* Ge2SeSO6 (Pm): GGA-PBEsol m_e* 0.67 m_e
* TiZrPb2O6 (Amm2, #38), biaxial ε_∥ = +2.25%, (001) plane: GGA-PBEsol (remark: doubtful) m_e* 0.47 m_e
* Al2Ga6P7As (P3m1, #156), biaxial ε_∥ = +1.5%, (0001) plane: WC m_e* 0.18 m_e
* ordered Ga0.5Al0.5P (P-4m2, #115), biaxial ε_∥ = -2.4%, (100) plane: GGA-PBEsol m_e* 0.40 m_e
* MgNaKF4 (I4mm, #107), biaxial ε_∥ = -3.6%, (001) plane: mBJ m_e* 0.64 m_e
* GaInLu2O6 (P-6m2, #187): GGA-PBEsol m_e* 0.31 m_e
* SnMg2SiO6 (R3, #146), under biaxial strain of +3% in the (0001) plane, other dimensions fixed: PBEsol+D3(BJ) m_e* 0.35 m_e
* Ga3P2As (Imm2, #44): r²SCAN (remark: doubtful) m_e* 0.31 m_e
* ordered InSe0.75S0.25 (P3m1, #156): LDA m_e* 0.06 m_e
* TiZr2GeO8 (Cm, #8), biaxial ε_∥ = -2.4%, (010) plane: r²SCAN (remark: doubtful) m_e* 4.91 m_e
* TiZrSr2O6 (Amm2, #38), input structure: Amm2 (No. 38): GGA-PBE (remark: doubtful) m_e* 0.80 m_e
* LiSbO3 (R-3): r²SCAN+D4 m_e* 0.45 m_e
* cubic TiBaO3 (Pm-3m, #221): GGA-PBE m_e* 0.60 m_e; vs observed: TiBaO3 (phase not stated): electron mass = 10 m_e (smallest effective mass, slightly oxygen-deficient)
* AlGaIn2O6 (Cm, #8), under biaxial strain of +2% in the (001) plane, other dimensions fixed: GGA-PBEsol m_e* 0.20 m_e
* ferroelectric NbLiO3 (R3c, #161), under biaxial strain of +1.5% in the (0001) plane, other dimensions fixed: RPBE (remark: doubtful) m_e* 1.24 m_e
* HfSiO4 (Fmmm, #69), uniaxial strain ε = -2.4% along [010]: GGA-PBEsol m_e* 0.76 m_e
* AlGa3B2N6 (P-6m2, #187): r²SCAN+D3(BJ) m_e* 0.36 m_e
* AlPS4 (I-4, #82): r²SCAN m_e* 0.84 m_e
* SnGeSi4N8 (Pm): GFN1-xTB (tight binding) m_e* 0.99 m_e
* BiSeI (Pnma, #62): GGA-PBE m_e* 0.28 m_e
* MoWSSe3 (P3m1, #156), biaxial ε_∥ = -1.5%, (0001) plane: GFN1-xTB (tight binding) m_e* 0.71 m_e
* Cd4BeSe2Te3 (Imm2): GGA-PBEsol m_e* 0.08 m_e
* MoWS2Se2 (P-6m2, #187): GGA-PBE m_e* 0.50 m_e
* NbAlO4 (P-4m2, #115), at p = 5 GPa: vdW-DF (remark: doubtful) m_e* 0.79 m_e